First-principles data

Ti6W3Co2Ni (Cmmm)
functional: BLYP
remark: doubtful: it includes the strain energy of another functional's geometry
energy of mixing from Ti2WCo and Ti2WNi in the P4/mmm structure: 6.346 meV/atom